Simulation summary

Calculations on CaHBr(001) on LaRhO3(001) with r²SCAN+rVV10 with HSE06 band edges yield a valence offset (film less substrate) of -1.14 eV and a conduction offset (film less substrate) of 1.86 eV.

Calculations on P42/nmc ZrO2(001) on Fd-3m ZnGa2O4(100) with r²SCAN+rVV10 with HSE06 band edges yield a valence offset (film less substrate) of 0.03 eV and a conduction offset (film less substrate) of 1.30 eV.

Calculations on a PtIn2/SiGe(001) Schottky contact with r2SCAN meta-GGA yield an interface energy of 0.71 J/m².

With r²SCAN+rVV10 with HSE06 band edges, we obtain for TaN(10-10) [P-6m2] on top of CoAl2O4(100) (remark: this method failed a lab check: a barrier's change between two metals on one substrate) an electron barrier of 1.38 eV and a hole barrier of 3.71 eV.

With r2SCAN meta-GGA, we obtain for a CaZr electrode on a-ZrO2 (remark: a learned potential made the glass) a work function of the parted electrode of 2.966 eV and a unrelaxed work of separation of 3.605 J/m².

Calculations on DyH2(111)/TiAl(101) with r²SCAN+rVV10 yield a work of separation of 2.02 J/m², a shortest distance across of 1.97 Å and a contact potential of -1.47 eV.

Calculations on As-doped MoSi2(110)/Si(111) interface (As on Si site) (1.95×10¹⁴ per cm²) with HSE06 hybrid DFT (remark: the contact is strongly strained; an idealized interface; the same calculation in r2SCAN failed its lab check) yield a segregation energy (from the interior of Si) of -0.61 eV, a segregation energy (from the interior of MoSi2) of -1.14 eV and a partition energy (inside MoSi2 less inside Si) of 0.53 eV.

Calculations on B_Al, B_Ga or B_In at the In0.5Al0.5P/In0.5Ga0.5P(001) interface (1.55×10¹⁴ per cm²) with HSE06 hybrid DFT yield a segregation energy (from the interior of In0.5Ga0.5P) of 0.00 eV, a segregation energy (from the interior of In0.5Al0.5P) of -0.08 eV, a partition energy (inside In0.5Al0.5P less inside In0.5Ga0.5P) of 0.07 eV and a shift of the band offsets (In0.5Al0.5P less In0.5Ga0.5P) of 0.00 eV.

With r²SCAN+rVV10, we obtain for PrOBr(001)/RuSe2(100) a work of separation of 0.95 J/m², a shortest distance across of 2.64 Å and an interface dipole of -0.10 eV.

With r²SCAN+rVV10, we obtain for Ibam Ba2ZnAs2(010) on I4/mmm Ba3In2O6(001) a work of separation of 0.64 J/m², a shortest distance across of 2.63 Å and an interface dipole of -0.07 eV.

Calculations on Ta(110)/CdTe(110) with r²SCAN+rVV10 yield a shortest distance across of 2.78 Å and an interface dipole of 1.09 eV.

Calculations on FeCo(110)/ZnCr2O4(110) with r²SCAN+rVV10 (remark: this method failed a lab check: work of separation) yield a work of separation of 2.03 J/m².